r2SCAN+rVV10 gives the band of the Si-Si stretch of SiH2 bonded to two Si (mixed with the motion of the slab's own bonds; the lower in wavenumber of 2 such; one mode per cell) at the reacting site before the step SiH2* → Si* + H2(g) (bridging the two atoms of one dimer (Si and Si)) on otherwise unpassivated Si(001)-2×1 surface (simulation cell of 2.4 nm²) (remark: not checked against measurements; this method's intensities are noisy on Si and Ge, and weak ones by twofold or more; less sure, as it couples to atoms that were held) an integrated IR absorption intensity per cell, polarised along the surface normal of 0.0 km/mol.
DFT (PBEsol) gives the band of the Si-N stretch of NH bonded to Hf and Si (mixed with the motion of the slab's own bonds; one mode per cell) at the reacting site after the step N-H* + HfCl4 → N-HfCl3* + HCl on α-cristobalite SiO2(101) with 4.9 NH2 per nm² (1.6 nm² cell) (remark: not checked against measurements; one of several forms of this termination; the product may have lower forms) an integrated IR absorption intensity per cell, polarised along the surface normal of 39 km/mol.